First-principles data

Ti6Co5 [Cmmm] by r2SCAN -> formation enthalpy -0.27 eV/atom
SmRh2Si2 [I4/mmm, #139] by r2SCAN -> formation enthalpy -1.19 eV/atom
Cu(SO2)2(PF6)2 [Fdd2, #43] by r2SCAN -> formation enthalpy -2.15 eV/atom
Pb3MgTa2O9 [P-3m1, #164] by r2SCAN -> formation enthalpy -2.39 eV/atom
Sc2BiS [R-3m] by r2SCAN -> formation enthalpy -1.39 eV/atom
MgZnTi2O6 [C2/c, #15] by r2SCAN -> formation enthalpy -2.85 eV/atom
MgCuAgAu [F-43m] by r2SCAN -> formation enthalpy -0.21 eV/atom
RbKSiSe3 [C2/m] by r2SCAN+rVV10 -> formation enthalpy -1.14 eV/atom
RaCd2Sb2 [P-3m1, #164] by r2SCAN+rVV10 -> formation enthalpy -0.63 eV/atom
TaRhAu [Imm2, #44] by r2SCAN -> formation enthalpy -0.40 eV/atom
Ag3WCl8 [C222, #21] by r2SCAN+U+rVV10 -> formation enthalpy -0.73 eV/atom
Cu2AgZn [Pmmn, #59] by r2SCAN -> formation enthalpy 0.01 eV/atom